Calculated properties

Al-doped HfO2/SiO2/Si(001), O atom (bonded to 2 Si at 1.60 to 1.67 Å with an angle of 135°; 1.6 Å from the defect's centre; 0.1 Å into the Si from the Si/SiO2 interface at the channel's lower face) at a Si dangling bond (backed by two Si and one O) (charge +1; 1.0 Å into the Si from the Si/SiO2 interface at the channel's lower face) in a stack
functional: HSE06
remark: one small model of the interface
oxygen partial atomic charge (IAO scheme, ground state): -0.85 e

SiO2 on Si(001) (model 2), O atom (bonded to 2 Si at 1.61 to 1.62 Å with an angle of 136°; 2.1 Å from the defect's centre; 0.3 Å into the Si from the interface) at a regular Si-Si bond with added Cl (charge +1; 1.5 Å into the Si from the interface) in a stack
functional: HSE06
remark: one small model of the interface; the named bond stays whole, and another breaks
oxygen partial atomic charge (IAO scheme, ground state): -0.91 e